Relaxed structures from a DFT study of Ba on Sn's site in Zn2SnO4 (P4122)

They can include metastable forms and reference structures, such as a clean host or a free molecule. Learned potentials proposed many of the starting structures, and made any amorphous part.

A periodic cell (BaO160Sn39Zn80, charge +4), relaxed in r2SCAN:
280
Lattice="6.133 12.266 -8.6148 6.133 12.266 8.6148 12.266 -6.133 -8.6148" pbc="T T T"
Zn 16.949 6.122 -15.041
O 18.258 7.623 -15.04
O 16.786 3.206 -12.993
O 16.811 6.077 -12.969
O 16.826 9.349 -12.988
Sn 15.305 4.709 -12.902
O 13.812 6.081 -12.855
O 13.879 9.335 -12.87
Zn 18.406 10.901 -12.905
O 19.978 9.356 -12.835
Zn 16.856 7.7 -11.848
O 12.405 10.676 -10.896
Zn 13.642 0.016 -10.794
Sn 13.692 3.066 -10.777
O 12.319 4.566 -10.832
O 15.182 4.558 -10.845
Zn 13.629 6.12 -10.76
Sn 13.763 9.158 -10.82
Sn 19.83 9.204 -10.765
O 15.21 10.69 -10.849
O 18.468 10.709 -10.822
Zn 19.779 12.277 -10.778
O 12.316 1.57 -10.73
O 15.183 1.575 -10.707
O 12.318 7.718 -10.714
O 15.211 7.674 -10.692
O 18.463 7.696 -10.718
O 18.467 13.842 -10.717
O 21.34 13.85 -10.692
Zn 10.879 10.257 -9.88
Zn 10.712 4.527 -9.713
Zn 16.836 4.579 -9.702
Zn 16.864 10.713 -9.7
Zn 12.002 -4.632 -8.746
O 13.808 0.132 -8.694
O 13.85 2.945 -8.708
O 13.83 6.192 -8.661
O 7.762 8.996 -8.689
O 13.851 9.055 -8.736
O 19.962 12.325 -8.678
O 13.845 12.405 -8.708
O 19.985 15.195 -8.701
O 10.716 0.061 -8.567
Zn 12.256 1.432 -8.627
Sn 15.35 1.449 -8.644
O 16.838 6.188 -8.567
Sn 9.186 7.418 -8.648
Zn 12.272 7.462 -8.617
Zn 18.402 7.505 -8.625
Sn 15.339 7.552 -8.618
O 16.832 12.329 -8.568
Ba 9.043 12.584 -8.572
Zn 18.411 13.646 -8.62
Sn 15.373 13.744 -8.646
Sn 21.46 13.694 -8.629
Zn 12.314 13.762 -8.575
O 10.703 2.913 -8.532
O 10.716 6.114 -8.527
O 10.663 8.894 -8.544
O 16.806 9.065 -8.544
O 16.851 15.209 -8.54
O 11.308 11.58 -8.164
Zn 14.005 10.735 -7.736
Zn 19.949 10.706 -7.551
Zn 7.692 4.535 -7.526
Zn 13.835 4.568 -7.533
Zn 19.927 16.83 -7.549
Zn 13.804 -1.261 -7.375
Zn 7.574 9.84 -6.988
O 12 10.892 -7.022
O 15.468 1.583 -6.563
O 9.26 7.72 -6.56
O 15.485 13.843 -6.563
O 9.319 -4.561 -6.53
Zn 10.87 0.017 -6.459
O 9.352 1.579 -6.548
O 12.218 1.567 -6.516
Sn 10.845 3.07 -6.458
Zn 17.028 6.129 -6.47
O 15.464 7.712 -6.545
O 18.32 7.704 -6.535
O 6.123 7.793 -6.537
O 12.197 7.768 -6.508
Sn 10.755 9.171 -6.502
Sn 16.954 9.204 -6.482
Zn 17.026 12.284 -6.475
O 18.339 13.841 -6.526
O 21.587 13.826 -6.548
O 12.256 13.886 -6.534
Sn 10.74 15.342 -6.544
Sn 16.967 15.342 -6.464
Zn 17.005 18.392 -6.473
Sn 10.81 -3.064 -6.427
O 9.341 -1.569 -6.37
O 12.184 -1.563 -6.387
O 6.078 4.577 -6.404
O 9.342 4.554 -6.372
O 12.223 4.571 -6.396
O 15.486 4.567 -6.373
Zn 10.909 6.119 -6.439
Sn 4.616 9.186 -6.436
O 9.271 10.644 -6.374
O 6.014 10.685 -6.364
O 15.44 10.687 -6.402
O 18.319 10.71 -6.418
O 12.166 16.816 -6.441
O 15.46 16.817 -6.384
O 18.336 16.84 -6.405
O 21.586 16.86 -6.379
O 9.45 13.735 -6.317
Zn 11.003 12.503 -6.046
Zn 7.7 1.555 -5.403
Zn 13.832 1.58 -5.376
Zn 13.828 7.692 -5.384
Zn 7.699 13.843 -5.354
Zn 19.93 13.833 -5.378
Zn 13.874 13.854 -5.379
Zn 19.926 19.95 -5.379
Zn 7.664 7.582 -5.307
Zn 6.166 -1.378 -4.352
O 10.714 -0.046 -4.364
O 4.54 3.208 -4.403
O 10.708 3.213 -4.391
O 16.863 3.223 -4.396
O 4.587 6.099 -4.412
O 10.696 6.084 -4.378
O 10.758 9.397 -4.45
O 16.78 9.351 -4.411
O 16.805 12.206 -4.376
O 10.703 15.484 -4.421
O 16.815 15.473 -4.397
Zn 12.26 16.97 -4.351
O 10.718 18.348 -4.363
O 16.825 18.333 -4.377
Sn 9.215 -1.411 -4.301
O 13.844 -0.051 -4.262
Zn 6.114 4.719 -4.295
Sn 9.208 4.677 -4.299
Sn 15.361 4.713 -4.302
Zn 12.285 4.752 -4.308
O 13.859 6.089 -4.25
O 16.896 6.063 -4.332
O 19.955 9.371 -4.306
Sn 9.175 10.822 -4.271
Sn 15.293 10.849 -4.335
Zn 6.091 10.901 -4.261
Zn 18.383 10.899 -4.327
O 13.74 12.172 -4.318
O 19.952 12.213 -4.266
Sn 9.22 16.978 -4.283
Sn 15.325 16.967 -4.312
Zn 18.386 17.022 -4.311
O 13.809 18.329 -4.273
O 7.709 -0.046 -4.25
O 7.706 3.185 -4.229
O 13.874 3.222 -4.223
O 7.687 6.021 -4.219
O 7.729 9.308 -4.248
O 13.783 9.369 -4.228
O 7.687 12.184 -4.246
O 10.724 12.151 -4.181
O 13.847 15.469 -4.223
O 19.963 15.481 -4.234
Zn 12.227 10.83 -4.061
Zn 16.764 7.718 -3.282
Zn 16.846 19.925 -3.259
Zn 4.522 1.566 -3.229
Zn 10.724 1.57 -3.241
Zn 4.569 7.677 -3.226
Zn 10.716 7.674 -3.224
Zn 16.839 13.834 -3.244
Zn 10.704 13.917 -3.175
Zn 10.714 19.963 -3.246
O 2.97 4.564 -2.292
Sn 19.92 9.215 -2.259
O 15.192 10.699 -2.26
Zn 7.531 0.014 -2.171
O 2.756 1.461 -2.241
Sn 7.555 3.052 -2.17
Sn 13.711 3.073 -2.157
O 6.179 4.539 -2.208
O 9.059 4.543 -2.239
O 12.335 4.573 -2.221
O 15.224 4.561 -2.231
Zn 13.637 6.132 -2.163
Sn 7.558 9.175 -2.15
O 6.194 10.684 -2.214
O 9.061 10.655 -2.227
O 18.488 10.68 -2.223
O 9.065 16.822 -2.225
O 12.314 16.832 -2.228
O 15.191 16.831 -2.241
Zn 13.587 18.413 -2.209
O 9.062 1.585 -2.096
Zn 7.501 6.102 -2.132
O 6.19 7.679 -2.11
O 9.068 7.708 -2.085
O 12.334 7.713 -2.113
O 18.415 7.801 -2.079
Sn 13.722 9.2 -2.123
O 12.352 10.699 -2.088
Zn 7.504 12.259 -2.135
Zn 13.664 12.288 -2.136
O 9.053 13.847 -2.076
O 12.339 13.837 -2.101
O 15.189 13.836 -2.081
Sn 13.705 15.347 -2.147
O 12.331 20.036 -2.101
O 15.191 19.965 -2.084
Sn 13.74 21.501 -2.129
O 6.141 1.536 -2.05
O 15.2 7.718 -2.044
Zn 10.707 4.583 -1.095
Zn 16.856 4.561 -1.072
Zn 16.851 10.742 -1.106
Zn 10.712 16.841 -1.078
Zn 4.583 4.493 -1.038
Zn 10.686 10.707 -1.025
O 1.86 3.379 -0.163
O 7.736 2.95 -0.099
O 7.689 6.19 -0.059
O 13.806 6.178 -0.064
O 7.707 9.048 -0.089
O 13.829 9.062 -0.059
O 7.709 12.325 -0.058
O 7.705 15.188 -0.081
O 13.856 15.183 -0.083
O 13.778 18.402 -0.08
O 4.604 2.792 0.05
O 4.548 6.166 0.046
O 10.689 6.188 0.044
Zn 6.125 7.494 -0.005
Zn 12.231 7.51 -0.018
Sn 9.19 7.561 -0.003
Sn 15.263 7.563 0.04
O 13.843 12.326 -0.047
Zn 12.273 13.642 0
Sn 9.205 13.707 -0.01
Sn 15.341 13.693 -0.004
Zn 12.24 19.766 -0.04
O 16.835 6.209 0.061
O 10.684 9.046 0.082
O 4.565 9.056 0.057
O 16.771 9.091 0.104
O 10.704 12.335 0.056
O 10.702 15.194 0.071
O 10.704 18.466 0.054
O 10.685 21.335 0.099
O 1.376 2.316 0.599
Zn 7.674 4.581 1.08
Zn 7.707 10.7 1.06
Zn 13.826 10.725 1.091
O 6.075 7.706 2.095
O 9.334 7.705 2.07
O 12.2 7.685 2.089
Sn 4.688 9.194 2.127
Sn 10.835 9.187 2.148
O 6.066 10.685 2.147
Zn 10.893 12.269 2.147
O 9.358 13.846 2.053
O 12.214 13.833 2.092
Sn 10.843 15.335 2.14
Zn 10.915 18.403 2.126
Zn 4.769 6.147 2.155
O 9.353 10.672 2.231
O 12.206 10.695 2.205
O 9.346 16.827 2.201
O 3.185 4.589 2.255
Zn 7.702 13.868 3.129
Zn 7.693 7.683 3.219
O 10.699 9.326 4.228
Zn 6.158 10.788 4.189
O 7.692 12.158 4.158
Sn 9.241 10.826 4.299
O 10.717 12.207 4.255
Sn 9.209 17.005 4.253
O 7.719 9.365 4.42
Zn 7.318 12.441 6.03
O 9.159 10.68 6.425
O 6.323 10.825 6.55

A periodic cell (BaO160Sn39Zn80, charge -1, atomic moments summing to 0.9 μB), relaxed in r2SCAN:
280
Lattice="6.133 12.266 -8.6148 6.133 12.266 8.6148 12.266 -6.133 -8.6148" pbc="T T T"
Zn 17.033 6.136 -15.084
O 18.363 7.694 -15.115
O 16.792 3.193 -12.984
O 16.82 6.076 -12.971
O 16.831 9.339 -13.001
Sn 15.32 4.704 -12.917
O 13.823 6.079 -12.862
O 13.869 9.33 -12.854
Zn 18.409 10.89 -12.921
O 19.971 9.362 -12.82
Zn 16.854 7.695 -11.851
O 12.366 10.678 -10.885
O 15.211 10.681 -10.862
Zn 13.637 -0.014 -10.766
Sn 13.695 3.06 -10.769
O 12.324 4.564 -10.819
O 15.183 4.557 -10.846
Zn 13.638 6.127 -10.763
Sn 13.731 9.184 -10.787
Sn 19.835 9.21 -10.76
O 18.461 10.708 -10.814
Zn 19.782 12.273 -10.77
O 12.321 1.566 -10.713
O 15.186 1.574 -10.687
O 12.332 7.702 -10.716
O 15.206 7.698 -10.685
O 18.462 7.704 -10.708
O 18.466 13.841 -10.718
O 21.338 13.857 -10.688
Zn 10.71 4.56 -9.693
Zn 16.83 4.58 -9.694
Zn 10.82 10.593 -9.716
Zn 16.842 10.718 -9.694
O 7.185 12.006 -8.81
Zn 12.218 -4.697 -8.653
O 13.652 -3.163 -8.739
O 13.827 0.055 -8.669
O 13.841 2.923 -8.7
O 13.833 6.194 -8.667
O 7.712 9.007 -8.697
O 13.841 9.07 -8.709
O 13.908 12.334 -8.69
O 19.981 12.333 -8.671
O 19.986 15.198 -8.703
O 10.704 0.051 -8.561
Zn 12.27 1.367 -8.615
Sn 15.328 1.417 -8.622
O 10.712 6.168 -8.555
O 16.829 6.196 -8.56
Sn 9.205 7.524 -8.615
Zn 12.273 7.504 -8.609
Zn 18.399 7.513 -8.61
Sn 15.33 7.573 -8.612
O 16.867 12.337 -8.57
Ba 9.197 13.218 -8.612
Zn 12.316 13.706 -8.574
Sn 15.372 13.714 -8.634
Zn 18.422 13.65 -8.61
Sn 21.48 13.709 -8.623
O 10.692 2.92 -8.531
O 10.695 9.008 -8.529
O 16.817 9.065 -8.537
O 16.849 15.207 -8.537
O 11.215 12.011 -8.414
Zn 13.816 -1.602 -7.57
Zn 7.689 4.56 -7.54
Zn 13.819 4.567 -7.547
Zn 7.581 10.588 -7.507
Zn 13.799 10.739 -7.549
Zn 19.958 10.717 -7.536
Zn 19.953 16.84 -7.543
O 15.463 1.571 -6.555
O 15.501 13.848 -6.553
O 9.341 -4.554 -6.525
Sn 10.849 -3.07 -6.454
Zn 10.897 -0.005 -6.464
O 9.343 1.575 -6.547
O 12.208 1.567 -6.515
Sn 10.835 3.065 -6.463
Zn 10.894 6.135 -6.453
Zn 17.024 6.138 -6.463
O 6.067 7.7 -6.511
O 9.334 7.706 -6.547
O 12.197 7.703 -6.51
O 15.464 7.716 -6.547
O 18.334 7.709 -6.515
Sn 10.819 9.212 -6.466
Sn 16.959 9.211 -6.468
Zn 17.021 12.275 -6.466
O 18.349 13.843 -6.514
O 21.594 13.834 -6.548
O 12.294 13.871 -6.464
Sn 16.974 15.341 -6.462
Zn 17.017 18.399 -6.463
O 9.346 -1.579 -6.376
O 12.209 -1.563 -6.396
O 9.339 4.552 -6.381
O 12.208 4.566 -6.409
O 15.463 4.552 -6.389
Sn 4.669 9.182 -6.438
O 9.296 10.693 -6.409
O 15.459 10.695 -6.381
O 18.329 10.714 -6.427
Sn 10.842 15.33 -6.446
O 15.472 16.821 -6.375
O 18.342 16.842 -6.405
O 21.585 16.812 -6.366
O 12.22 16.852 -6.371
O 6.033 10.676 -6.34
O 12.248 10.65 -6.317
Zn 11.041 12.317 -6.31
O 9.501 13.809 -6.198
Zn 7.694 1.552 -5.394
Zn 13.828 1.551 -5.391
Zn 7.689 7.684 -5.386
Zn 13.817 7.694 -5.389
Zn 7.734 13.846 -5.358
Zn 19.955 13.828 -5.379
Zn 19.957 19.952 -5.39
Zn 13.889 13.83 -5.35
O 10.712 -0.055 -4.361
O 4.563 3.223 -4.406
O 10.692 3.209 -4.396
O 16.812 3.197 -4.417
O 4.563 6.078 -4.369
O 10.696 6.07 -4.361
O 16.826 6.066 -4.381
O 10.65 9.324 -4.399
O 16.798 9.336 -4.406
O 16.828 12.212 -4.369
O 16.829 15.476 -4.389
O 16.834 18.341 -4.36
O 10.695 18.363 -4.362
Zn 6.156 -1.378 -4.337
Sn 9.214 -1.428 -4.311
O 7.713 -0.057 -4.258
Sn 9.194 4.696 -4.311
Sn 15.329 4.698 -4.316
Zn 6.125 4.757 -4.308
Zn 12.265 4.756 -4.309
O 7.696 6.071 -4.258
O 13.829 6.075 -4.259
O 19.928 9.401 -4.271
Sn 9.181 10.839 -4.318
Sn 15.332 10.83 -4.307
Zn 6.111 10.89 -4.276
Zn 18.4 10.898 -4.319
O 10.733 12.149 -4.267
O 19.972 12.226 -4.251
O 10.736 15.535 -4.338
Sn 9.207 16.973 -4.305
Zn 12.261 17.031 -4.294
Sn 15.335 16.968 -4.304
Zn 18.396 17.023 -4.305
O 13.837 -0.05 -4.247
O 7.711 3.199 -4.235
O 13.843 3.205 -4.23
O 7.701 9.332 -4.226
O 13.847 9.324 -4.205
Zn 12.274 10.83 -4.25
O 7.681 12.201 -4.235
O 13.836 12.199 -4.236
O 13.87 15.472 -4.205
O 19.965 15.476 -4.221
O 13.838 18.343 -4.246
Zn 4.528 1.568 -3.255
Zn 16.78 7.689 -3.258
Zn 10.718 1.565 -3.24
Zn 4.567 7.673 -3.217
Zn 10.699 7.688 -3.233
Zn 10.71 13.846 -3.249
Zn 16.847 13.825 -3.237
Zn 10.721 19.97 -3.236
Zn 16.849 19.96 -3.238
O 2.765 1.54 -2.41
Sn 7.553 3.058 -2.166
Sn 13.706 3.074 -2.159
O 2.939 4.552 -2.237
O 6.192 4.565 -2.22
O 9.057 4.553 -2.246
O 12.325 4.569 -2.213
O 15.199 4.561 -2.243
Zn 7.502 6.122 -2.152
Zn 13.639 6.134 -2.154
Sn 7.563 9.195 -2.156
Sn 19.826 9.196 -2.162
O 6.187 10.697 -2.196
O 9.051 10.68 -2.238
O 12.333 10.69 -2.177
O 15.198 10.68 -2.232
O 18.445 10.715 -2.243
Zn 13.647 12.267 -2.151
O 9.059 16.838 -2.227
O 12.34 16.843 -2.187
O 15.201 16.825 -2.231
Zn 13.646 18.408 -2.158
Zn 7.504 0.003 -2.144
O 6.17 1.559 -2.115
O 9.069 1.587 -2.091
O 6.191 7.694 -2.1
O 9.054 7.702 -2.07
O 12.315 7.702 -2.104
O 15.168 7.699 -2.056
O 18.373 7.735 -2.144
Sn 13.704 9.194 -2.138
Zn 7.514 12.267 -2.149
O 12.33 13.835 -2.098
O 15.202 13.845 -2.069
O 9.063 13.853 -2.069
Sn 13.704 15.335 -2.145
O 12.337 19.973 -2.101
O 15.207 19.975 -2.066
Sn 13.716 21.477 -2.145
Zn 10.7 4.582 -1.091
Zn 16.865 4.599 -1.07
Zn 10.694 10.712 -1.085
Zn 16.863 10.696 -1.081
Zn 10.707 16.846 -1.085
Zn 4.586 4.526 -1.039
O 7.761 2.941 -0.1
O 7.693 6.185 -0.052
O 7.705 9.056 -0.085
O 13.821 9.058 -0.068
O 7.7 12.327 -0.052
O 13.835 12.322 -0.053
O 7.71 15.198 -0.077
O 13.851 15.184 -0.078
O 13.832 18.436 -0.054
O 4.567 6.19 0.049
O 13.794 6.194 -0.048
Zn 6.128 7.501 -0.002
Zn 12.241 7.516 -0.008
Sn 9.188 7.561 0
Sn 15.297 7.566 0.024
Zn 12.267 13.639 -0.004
Sn 9.199 13.704 0.002
Sn 15.339 13.69 -0.003
O 10.707 18.463 0.05
Zn 12.27 19.769 -0.001
O 4.746 2.968 0.13
O 10.688 6.189 0.051
O 16.762 6.191 0.077
O 4.543 9.055 0.066
O 10.676 9.06 0.081
O 16.773 9.066 0.098
O 10.696 12.325 0.052
O 10.69 15.196 0.08
O 10.697 21.339 0.096
Zn 7.673 4.566 1.083
Zn 7.695 10.705 1.074
Zn 13.834 10.71 1.082
Zn 4.754 6.121 2.148
O 6.071 7.701 2.096
O 9.337 7.705 2.069
O 12.2 7.699 2.1
Sn 4.682 9.189 2.13
Zn 10.883 12.265 2.15
O 9.335 13.849 2.073
O 12.206 13.832 2.093
Sn 10.831 15.337 2.149
O 3.197 4.553 2.24
Sn 10.828 9.2 2.151
O 6.058 10.684 2.173
O 9.339 10.68 2.236
O 12.208 10.697 2.197
O 9.342 16.832 2.228
O 12.209 16.833 2.201
Zn 10.886 18.393 2.15
Zn 7.691 7.683 3.225
Zn 7.688 13.849 3.254
O 10.696 9.335 4.222
Zn 6.126 10.828 4.247
O 10.716 12.195 4.235
Sn 9.213 10.837 4.318
O 7.663 12.15 4.269
Sn 9.194 16.968 4.307
O 7.747 9.322 4.4
O 6.151 10.649 6.316
Zn 7.358 12.314 6.313
O 9.103 10.693 6.41

A periodic cell (BaO160Sn39Zn80, charge +1, atomic moments summing to 0.9 μB), relaxed in r2SCAN with forces of up to 0.13 eV/Å left:
280
Lattice="6.133 12.266 -8.6148 6.133 12.266 8.6148 12.266 -6.133 -8.6148" pbc="T T T"
Zn 16.975 6.136 -15.061
O 18.271 7.638 -15.039
O 16.781 3.215 -13.003
O 16.805 6.077 -12.965
O 16.817 9.349 -12.982
Sn 15.301 4.721 -12.912
O 13.802 6.085 -12.866
O 13.858 9.334 -12.854
Zn 18.395 10.911 -12.893
O 19.961 9.369 -12.827
Zn 16.844 7.699 -11.844
O 15.173 4.565 -10.853
O 12.363 10.674 -10.897
O 15.195 10.681 -10.853
Zn 13.646 0.015 -10.791
Sn 13.682 3.075 -10.784
O 12.308 4.572 -10.836
Zn 13.628 6.128 -10.759
Sn 13.723 9.179 -10.789
Sn 19.825 9.207 -10.767
O 18.455 10.711 -10.806
Zn 19.773 12.273 -10.768
O 12.315 1.573 -10.737
O 15.183 1.594 -10.712
O 12.32 7.7 -10.715
O 15.196 7.695 -10.688
O 18.457 7.7 -10.719
O 18.46 13.841 -10.713
O 21.335 13.859 -10.684
Zn 10.697 4.563 -9.711
Zn 16.828 4.591 -9.704
Zn 10.86 10.604 -9.706
Zn 16.828 10.726 -9.694
Zn 11.962 -4.554 -8.801
O 13.807 0.153 -8.692
O 13.839 2.967 -8.715
O 13.827 6.199 -8.664
O 7.758 9.042 -8.689
O 13.832 9.064 -8.708
O 13.785 12.341 -8.688
O 19.954 12.338 -8.67
Zn 12.056 13.651 -8.703
O 19.976 15.205 -8.694
O 10.705 0.076 -8.571
Zn 12.245 1.437 -8.632
Sn 15.335 1.479 -8.642
O 16.824 6.2 -8.57
Sn 9.22 7.508 -8.644
Zn 12.272 7.504 -8.607
Zn 18.393 7.51 -8.628
Sn 15.326 7.573 -8.616
O 16.803 12.337 -8.563
Sn 15.278 13.7 -8.606
Zn 18.366 13.65 -8.622
Sn 21.451 13.704 -8.623
O 10.687 2.935 -8.529
O 10.708 6.153 -8.54
O 10.703 8.992 -8.511
O 16.808 9.068 -8.545
O 10.879 12.074 -8.462
O 16.803 15.185 -8.534
Ba 8.534 12.325 -8.359
Zn 13.79 10.74 -7.562
Zn 19.944 10.709 -7.556
Zn 7.699 4.568 -7.544
Zn 13.821 4.587 -7.533
Zn 19.906 16.84 -7.532
Zn 13.811 -1.22 -7.343
Zn 7.584 9.641 -6.843
O 9.336 1.579 -6.553
O 15.446 1.599 -6.558
O 9.262 7.745 -6.554
O 9.308 -4.547 -6.531
Zn 10.85 0.012 -6.459
O 12.206 1.559 -6.514
Sn 10.836 3.059 -6.455
Zn 17.018 6.14 -6.473
O 12.19 7.662 -6.493
O 15.468 7.711 -6.542
O 18.315 7.713 -6.54
O 6.16 7.832 -6.526
Sn 16.948 9.22 -6.483
Zn 17.002 12.28 -6.471
O 15.458 13.841 -6.537
O 18.323 13.847 -6.523
O 21.597 13.834 -6.547
O 12.229 13.876 -6.53
Sn 10.728 15.284 -6.549
Sn 16.933 15.338 -6.469
Zn 16.983 18.4 -6.466
Sn 10.826 -3.07 -6.418
O 9.337 -1.577 -6.367
O 12.174 -1.544 -6.379
O 6.082 4.583 -6.415
O 9.339 4.552 -6.366
O 12.215 4.554 -6.39
O 15.471 4.573 -6.366
Zn 10.885 6.102 -6.447
Sn 4.615 9.209 -6.446
Sn 10.845 9.177 -6.439
O 9.256 10.578 -6.351
O 6.032 10.686 -6.393
O 15.451 10.696 -6.387
O 18.327 10.713 -6.425
Zn 11.034 12.309 -6.428
O 9.395 13.725 -6.379
O 12.147 16.81 -6.411
O 15.436 16.824 -6.383
O 18.306 16.839 -6.409
O 21.573 16.856 -6.383
O 12.228 10.652 -6.342
Zn 7.688 1.552 -5.391
Zn 13.816 1.578 -5.369
Zn 13.823 7.693 -5.387
Zn 13.803 13.847 -5.387
Zn 19.919 13.842 -5.386
Zn 7.72 13.857 -5.354
Zn 19.917 19.965 -5.374
Zn 7.709 7.567 -5.252
O 10.695 -0.049 -4.352
O 4.536 3.21 -4.414
O 10.702 3.188 -4.385
O 16.849 3.229 -4.388
O 4.598 6.111 -4.427
O 10.684 6.061 -4.36
O 10.674 9.314 -4.374
O 16.817 9.351 -4.407
O 16.838 12.206 -4.36
O 10.682 15.486 -4.413
O 16.806 15.483 -4.398
Zn 12.246 16.978 -4.354
O 16.811 18.349 -4.371
O 10.705 18.361 -4.353
Zn 6.148 -1.368 -4.341
Sn 9.198 -1.42 -4.297
O 7.7 -0.056 -4.263
O 13.838 -0.048 -4.251
Zn 6.115 4.706 -4.294
Sn 9.209 4.654 -4.284
Sn 15.346 4.713 -4.298
Zn 12.272 4.757 -4.303
O 16.874 6.07 -4.333
O 19.981 9.369 -4.312
Sn 9.218 10.842 -4.277
Sn 15.325 10.847 -4.321
Zn 6.099 10.917 -4.276
Zn 12.283 10.867 -4.281
Zn 18.4 10.898 -4.327
O 10.732 12.177 -4.339
O 13.831 12.218 -4.252
O 19.963 12.225 -4.277
Sn 9.219 16.975 -4.284
Sn 15.313 16.975 -4.314
Zn 18.373 17.033 -4.316
O 13.807 18.347 -4.259
O 7.71 3.182 -4.225
O 13.861 3.22 -4.214
O 7.69 6.003 -4.208
O 13.847 6.084 -4.24
O 7.706 9.325 -4.248
O 13.858 9.328 -4.211
O 7.69 12.184 -4.243
O 13.837 15.481 -4.217
O 19.958 15.488 -4.239
Zn 16.756 7.726 -3.277
Zn 10.712 13.847 -3.268
Zn 4.484 1.548 -3.19
Zn 10.692 1.551 -3.204
Zn 4.569 7.693 -3.239
Zn 10.698 7.668 -3.214
Zn 16.829 13.838 -3.249
Zn 10.714 19.964 -3.241
Zn 16.85 19.959 -3.245
O 2.98 4.595 -2.316
O 2.751 1.451 -2.169
O 9.056 4.531 -2.228
O 6.183 4.561 -2.226
O 12.323 4.571 -2.205
O 15.211 4.564 -2.227
Zn 13.633 6.136 -2.154
Sn 7.553 9.189 -2.158
O 6.184 10.694 -2.212
O 9.05 10.671 -2.226
O 12.33 10.708 -2.198
O 15.203 10.692 -2.246
O 18.51 10.674 -2.215
Zn 7.507 12.266 -2.152
Zn 13.646 12.288 -2.167
Sn 13.688 15.353 -2.153
O 9.054 16.836 -2.218
O 15.183 16.841 -2.24
O 12.318 16.857 -2.213
Zn 13.618 18.427 -2.192
Zn 7.498 0 -2.147
O 6.153 1.554 -2.144
O 9.039 1.566 -2.072
Sn 7.539 3.047 -2.15
Sn 13.699 3.074 -2.148
Zn 7.498 6.103 -2.119
O 6.184 7.691 -2.117
O 9.042 7.698 -2.073
O 12.326 7.704 -2.101
O 18.423 7.806 -2.111
Sn 13.697 9.212 -2.147
O 12.32 13.847 -2.108
O 9.059 13.851 -2.092
O 15.19 13.861 -2.076
O 12.332 20.048 -2.1
O 15.194 19.993 -2.083
Sn 13.735 21.521 -2.135
O 15.191 7.72 -2.035
Zn 10.69 4.558 -1.071
Zn 16.846 4.586 -1.077
Zn 10.706 10.706 -1.079
Zn 16.858 10.767 -1.123
Zn 10.708 16.847 -1.085
Zn 4.589 4.548 -1.041
O 1.88 3.464 -0.186
O 7.699 2.937 -0.099
O 13.796 6.184 -0.053
O 7.692 9.054 -0.09
O 13.803 9.079 -0.074
O 7.703 12.331 -0.062
O 13.836 12.33 -0.064
O 7.712 15.19 -0.087
O 13.845 15.2 -0.085
O 13.815 18.453 -0.07
O 4.541 6.218 0.041
O 7.67 6.186 -0.043
O 10.675 6.187 0.047
O 16.828 6.24 0.045
Zn 6.117 7.512 -0.004
Zn 12.218 7.512 -0.019
Sn 9.171 7.556 0.002
Sn 15.241 7.581 0.045
O 10.703 12.323 0.041
Zn 12.266 13.641 -0.016
Sn 9.211 13.702 -0.03
Sn 15.33 13.707 -0.011
Zn 12.25 19.774 -0.047
O 4.611 2.954 0.051
O 4.55 9.084 0.067
O 10.668 9.051 0.069
O 16.739 9.126 0.108
O 10.698 15.201 0.065
O 10.707 18.48 0.058
O 10.681 21.343 0.092
O 1.329 2.456 0.581
Zn 7.621 4.545 1.082
Zn 7.694 10.706 1.059
Zn 13.828 10.734 1.088
O 9.357 13.85 2.035
Zn 4.756 6.118 2.14
O 6.056 7.708 2.101
O 9.317 7.717 2.069
O 12.188 7.693 2.086
Sn 4.676 9.198 2.136
Sn 10.825 9.198 2.134
Zn 10.89 12.273 2.142
O 12.213 13.837 2.081
Sn 10.844 15.339 2.133
Zn 10.928 18.413 2.125
O 6.052 10.692 2.153
O 9.34 10.676 2.223
O 12.2 10.7 2.197
O 9.35 16.836 2.187
O 3.183 4.599 2.268
Zn 7.702 13.875 3.117
Zn 7.672 7.689 3.229
O 7.685 12.169 4.141
O 10.687 9.328 4.208
Zn 6.143 10.815 4.203
O 10.695 12.214 4.239
Sn 9.216 17.016 4.239
Sn 9.229 10.824 4.296
O 7.695 9.37 4.406
Zn 7.374 12.446 6.031
O 9.108 10.707 6.395
Sn 7.688 15.346 6.354
O 6.303 10.843 6.535
